DFT results

[PBEsol+D3(BJ)] Na₂CdI₄ (Cmmm): εs = 7.5
[LDA] A15 Nb₃Pt (Pm3̄n): density of electronic states g(E) within roughly 0.4 eV on either side of the Fermi level = 1.073 states/eV per atom